Ni4GeSi (P4/mmm, tetragonal) | DFT (LDA) (remark: doubtful: it includes the strain energy of another functional's geometry) | formation energy -0.33 eV/atom